First-principles data

Ir(111)-(2×2) with 0.25 ML of O in fcc sites, Si atom (bonded to 2 F, and to O and Ir of the surface) of intact adsorbed SiF2, adsorbed at a surface density of 0.98 × 10¹⁴ per cm² / r²SCAN+rVV10 (remark: a bond of the surface opens) / minimum Si–F bond length 1.58 Å / longest Si-F bond distance 1.59 Å / silicon–oxygen bond distance to the surface 1.63 Å / silicon–iridium bond distance to the surface 2.36 Å / vertical distance above the highest heavy atom of the adsorbate-free surface 1.0 Å